Computed values

- CsRb2RuCl6 [R-3m]: r2SCAN+rVV10 distance to the convex hull 63 meV per atom, E$_{coh}$ per atom 3.41 eV/atom, crystal density 2.94 g/cm³
- orthorhombic Ge1 Ir1 Ti1 [Ima2, No. 46]: DFT (r2SCAN) Ti 3d projected DOS at the Fermi level (states/eV per Ti atom) 1.13, Ir 5d projected DOS at the Fermi level (states/eV per Ir atom) 0.62, Ge 4s projected DOS at the Fermi level (states/eV per Ge atom) 0.022, Ge 4p projected DOS at the Fermi level (states/eV per Ge atom) 0.15